Calculated properties

1. PdAl in P213, No. 198: r²SCAN V/N 14.4 Å³ per atom
2. Mo3S4 in R-3, No. 148: r²SCAN total magnetic moment per atom 0.00 μB per atom
3. Ag2AuSbS3 in Cc, No. 9: HSE06 calculated minimum vertical gap between the valence and conduction bands 2.27 eV
4. corundum-type Mg4Ta2O9: HSE06 calculated minimum vertical gap between the valence and conduction bands 6.03 eV, density 6.20 g/cc
5. HgUF6 in P42/m: r2SCAN+U density 7.93 g/cc
6. Gd3NCl6 in P-1: r2SCAN+rVV10 (remark: the magnetic order is undecided) maximum atomic magnetic moment μ_max 6.87 μ_B, net magnetization 0.33 T, E(lowest non-FM order) − E(FM) -2 meV per magnetic atom
7. Co3NiH2 in P4/mmm, No. 123: r2SCAN+rVV10 maximum atomic magnetic moment μ_max 1.88 μ_B, net magnetization 1.37 T, abs(P(EF)) 65 %, E(lowest non-FM order) − E(FM) 130 meV per magnetic atom
8. Sr2CoTiO6 in Fm-3m: r2SCAN+U density 5.59 g/cc
9. LiNbN2 in Pmma, No. 51: the RPA on formation and cohesion (on PBEsol's orbitals) RPA energy of formation ΔEf -0.91 eV/atom
10. CsZnRh2Te6 in P-31m: r²SCAN enthalpy of formation -0.46 eV/atom
11. ZnSi3C2N2 in P-4m2: r2SCAN+rVV10 density 4.09 g/cc, atomization energy per atom 5.75 eV/atom
12. YbMgC3 in C2/m, No. 12: r²SCAN enthalpy of formation -0.14 eV/atom
13. Li2EuPb in Fm-3m, No. 225: the learned potential PET-OMATPES energy above the crystal of the most stable alternative structure found, with both relaxed and evaluated by a machine-learned potential 28 meV/atom
14. KCoF4 in Cmcm, No. 63: HSE06 calculated minimum vertical gap between the valence and conduction bands 4.35 eV, density 3.18 g/cc, energy above the convex hull of competing phases -41 meV/atom
15. ordered Rb0.5K0.5O in P-62m, No. 189: r²SCAN density 3.37 g/cc, energy above the convex hull of competing phases 19 meV/atom, atomization energy per atom 2.95 eV/atom
16. KCuTe in P63/mmc: DD-r2SCANH with spin-orbit coupling calculated energy gap 1.83 eV
17. Rb3NiO2(CO3) in P-1: r2SCAN+U maximum atomic magnetic moment μ_max 0.81 μ_B, net magnetization 0.00 T, E(lowest non-FM order) − E(FM) -2 meV per magnetic atom
18. CuCr5S8 in I-4m2, No. 119: r2SCAN linear response, Monte Carlo Curie temperature from linear-response exchange parameters 516 K
19. Fe2O3(OH) in C2/m, No. 12: r2SCAN+U enthalpy of formation -1.35 eV/atom
20. GdMg3Ir5B in P2/m: r²SCAN density 13.14 g/cc, atomization energy per atom 5.55 eV/atom, density of states at the Fermi level 0.47 per eV per atom
21. MnO(OH) in P21: r²SCAN maximum atomic magnetic moment μ_max 3.22 μ_B, net magnetization 0.00 T, E(lowest non-FM order) − E(FM) -10 meV per magnetic atom
22. ThCr2Si2-type HoIr2Si2: r²SCAN enthalpy of formation -1.18 eV/atom
23. NaCaCuFeO4 in Pmmm: r2SCAN+U V/N 11.5 Å³ per atom
24. InPaO4 in C2/c, gap: HSE06, wavelength: 589, thickness: 500: r2SCAN+rVV10 calculated Kane energy at the minimum direct band gap 0.12 eV
25. Ba3Hf2O7 in I4/mmm, No. 139: HSE06+D3 V/N 16.2 Å³ per atom
26. Mn2TiMoO6 in P1, No. 1: r2SCAN+U enthalpy of formation -2.40 eV/atom
27. disodium tellurite in Cmc21, No. 36: r²SCAN total magnetic moment per atom 0.00 μB per atom
28. KRuO3 in P63/mmc: r2SCANh enthalpy of formation -1.33 eV/atom
29. BaAgNpN3 in Cmcm: r²SCAN density 8.29 g/cc, atomization energy per atom 4.68 eV/atom
30. ZrBH in Cmcm, No. 63: PBE V/N 9.9 Å³ per atom
31. HfNiP in P63/mmc, No. 194: r²SCAN enthalpy of formation -1.15 eV/atom
32. RhSbSe2S in Pnma, No. 62: r2SCAN+rVV10 total magnetic moment per atom 0.00 μB per atom